First-principles data

Ru₁₆SnBi₇O₄₈ (Cm, no. 8) / r2SCAN / bulk modulus B0 148 GPa
In₃Sc₇N₂ (I4/mmm, no. 139) / r2SCAN / bulk modulus B0 92 GPa